First-principles data

When B6N5P [Cm] is calculated with r2SCAN+D3(BJ)-ATM, the hole effective mass (harmonic mean over directions) is 0.325 m_0. We ran PBE on Sr2ZrHfO6 [P4mm] (remark: doubtful) and found that its hole effective mass (harmonic mean over directions) is 1.387 m_0. We ran PBE on Al2Ga2P3As [Pm] and found that its hole effective mass (harmonic mean over directions) is 0.285 m_0. When SiC (6H, P63mc) is measured, the hole mass is 1 m_e (p-type, Hall measurements). When 21R-SiC (+0.75% [1-100] uniaxial strain) is calculated with GFN1-xTB (tight binding), the hole effective mass (harmonic mean over directions) is 0.922 m_0. We ran r2SCAN on In2Ga2AlP5 [R3m] (-3.6% biaxial strain in the (0001) plane) and found that its hole effective mass (harmonic mean over directions) is 0.314 m_0, its total energy per atom referenced to zero strain is 34.06 meV per atom and its mean in-plane normal stress in the tension-positive convention is -7.003 GPa. We ran PBE on cubic CsSnBr3 (+1% [110] uniaxial strain) and found that its hole effective mass (harmonic mean over directions) is 0.074 m_0, its total energy per atom referenced to zero strain is 0.208 meV per atom and its longitudinal stress in uniaxial tension (+) or compression (−) is 0.164 GPa. When CaCd2As2 [P-3m1] ((0001)-plane biaxial strain: -1.5%) is calculated with r2SCAN, the hole effective mass (harmonic mean over directions) is 0.146 m_0, the total energy per atom referenced to zero strain is 4.816 meV per atom and the mean in-plane normal stress in the tension-positive convention is -2.051 GPa. We ran PBEsol on Sc2AlGaSiO8 [Cm] (remark: doubtful) and found that its hole effective mass (harmonic mean over directions) is 2.256 m_0.